First-principles data

Q: What does r2SCAN give for a Zn atom (bonded to 4 O; 3.83 Å from the defect) at interstitial H (charge +1; as a hydroxyl; nearest metals Zn at 2.4 Å, Zn at 2.5 Å, In at 2.6 Å, Ga at 2.9 Å and In at 3.0 Å) in amorphous phase of InGaZnO$_4$ (3 K/ps quench) (remark: not checked against measurements; a learned potential made the glass; includes a lasting rearrangement of the glass; without the cell's charged background, about 0.2 eV higher per unit of positive charge; with the core hole its sign may differ)?
A: The initial-state Zn 1s binding-energy shift (relative to its element's mean in the defect-free film) is 0.13 eV and the initial-state Zn 1s binding-energy shift (relative to the same atom without the defect) is 0.00 eV.